First-principles data

Task: estimate the HSE06 result for InGaAl4P2As4 (C2/m) (remark: doubtful: it includes the strain energy of another functional's geometry).
Answer: mixing enthalpy with respect to Immm GaAl₂PAs₂ and Immm InAl₂PAs₂ -0.769 meV/atom